amorphous Si2N2O surface with 1.7 NH2/nm², 3.4 OH/nm² and 3.4 NH/nm², etch step (*N)(*O)2SiF + H2O(g) → (*N)(*O)SiF(OH) + *OH (H2O breaking the Si-O back bond), at the Si initially bonded to F (1.59 Å), O (1.62 Å), O (1.62 Å) and N (1.70 Å), breaking its 1.62 Å bond, 1.18 nm² cell by r2SCAN+rVV10 (remark: one patch of a glass that a learned potential made; one site of one small amorphous model; the surface is metastable, as it has a lower form) → highest occupied level of the slab (before the step, relative to vacuum) -6.01 eV, lowest unoccupied level of the slab (before the step, relative to vacuum) -1.52 eV
otherwise H-covered Si(001)-2×1, with its top layer of Ge, reaction SnH2* → Sn* + H2(g) (elimination from an adsorbed fragment; the group's H leaves with one of its own H atoms) bridging the two atoms of one dimer (Ge and Ge), calculated in a cell of 2.36 square nanometers by r2SCAN+rVV10 (remark: its k-points omit Γ, so the gap may be too wide) → highest occupied level of the slab (before the step, relative to vacuum) -5.07 eV, lowest unoccupied level of the slab (before the step, relative to vacuum) -3.19 eV, highest occupied level of the slab (after the step, with any gaseous product gone, relative to vacuum) -4.77 eV, lowest unoccupied level of the slab (after the step, with any gaseous product gone, relative to vacuum) -3.79 eV
(101) surface of α-cristobalite SiO2 with a single-silanol density of 4.9 nm⁻², etch step (*CH2)SiF(CH3)2 + HF(g) + H2O(g) → *CH3 + H2O(g) + SiF2(CH3)2(g) (HF breaking the last Si-C back bond, with H2O as the proton's relay), computational cell spanning 1.63 nm² in the surface plane by r2SCAN+rVV10 → highest occupied level of the slab (after the step, with any gaseous product gone, relative to vacuum) -7.96 eV, lowest unoccupied level of the slab (after the step, with any gaseous product gone, relative to vacuum) -1.38 eV, change in the cell's outward dipole (after the step, with any gaseous product gone, from the surface before the step) -0.18 e Å
(110)-oriented germanium in which every top surface atom carries one H atom, etch step (*Ge)(*GeH)2GeBr + HF(g) → (*Ge)(*GeH)GeBrF + *GeH2 (HF breaking the Ge-Ge chain bond), computational cell spanning 1.36 nm² in the surface plane by r2SCAN+rVV10 (remark: its k-points omit Γ, so the gap may be too wide) → highest occupied level of the slab (before the step, relative to vacuum) -5.20 eV, lowest unoccupied level of the slab (before the step, relative to vacuum) -3.10 eV
monoclinic HfO2(-111) bearing 2.3 terminal OH and 2.3 bridging OH per nm² (hydroxylated), reaction O-H* + O-Mg(C5H5)* → (O)2Mg* + CpH (later ligand exchange; following O-H* + MgCp2 → O-Mg(C5H5)* + CpH; the grafted Mg is bonded to two O and one OH of the surface), calculated in a cell of 1.31 square nanometers by r2SCAN+rVV10 → highest occupied level of the slab (before the step, relative to vacuum) -5.82 eV, lowest unoccupied level of the slab (before the step, relative to vacuum) -2.11 eV, change in the cell's outward dipole (at the transition state, from the surface before the step) 0.61 e Å, Hirshfeld charge of the reacting Hf atom (at the transition state) 0.98 e
clean Si(001)-2×1, reaction SiHCl3(g) → SiCl3* + H* (dissociative adsorption) at facing atoms of two dimer rows (bare Si and bare Si), 2.36 nm² cell by r2SCAN+rVV10 (remark: a bare dimer is flat rather than buckled in some state; its k-points omit Γ, so the gap may be too wide) → highest occupied level of the slab (before the step, relative to vacuum) -5.35 eV, lowest unoccupied level of the slab (before the step, relative to vacuum) -4.77 eV
H-covered 4H-SiC(000-1) with one adatom bound to each topmost C, etch step (*Si)2CH2 + H(g) → (*Si)CH3 + *Si• (H• breaking the C-Si back bond, from the C side; once the site has reacted with 1 H2), computational cell spanning 0.98 nm² in the surface plane by r2SCAN+rVV10 (remark: on the hexagonally stacked one of this polytype's two terraces) → highest occupied level of the slab (before the step, relative to vacuum) -4.17 eV, lowest unoccupied level of the slab (before the step, relative to vacuum) -1.27 eV, change in the cell's outward dipole (at the transition state, from the surface before the step) -0.18 e Å